DFT results

1. Zr3NbN4 in Pmm2: AM05 cell volume per atom 11.4 Å^3/atom